Computed values

PBEsol predicts that the (110) facet of Ti-W compound TiW2 (#139) (11.1 Å thick film) has an E_vac − E_F of 4.80 eV.